Ag<sub>2</sub>Cr<sub>3</sub>Se<sub>4</sub>S<sub>2</sub>Te [No. 143] was studied in rev-vdW-DF2 (remark: doubtful: it includes the strain energy of another functional's geometry), where its mixing energy relative to Ag<sub>2</sub>Cr<sub>3</sub>S<sub>6</sub>Te and Ag<sub>2</sub>Cr<sub>3</sub>Se<sub>6</sub>Te in the P-62m structure equals -1.545 meV/atom.